Simulation summary

PBE+SOC gives ZrTaW2Si8 (space group C222) (-3% uniaxial strain along [100]) (remark: doubtful: it includes the strain energy of another functional's geometry) a strain energy of 13.28 meV atom⁻¹.